Within optB88-vdW//r2SCAN+rVV10, tetrakis(dimethylamido)hafnium adsorbed on a full inhibitor layer of methanesulfonic acid (bound by MeSO3H → CH3SO3* + ½ H2; 6.1 per nm²), less one molecule per cell, on clean W(110) surface (1.48 nm² cell) (remark: not checked against measurements; its electronic state is in doubt) is found to have a molecular adsorption energy, E(surface + molecule) − E(surface) − E(molecule) of -0.96 eV.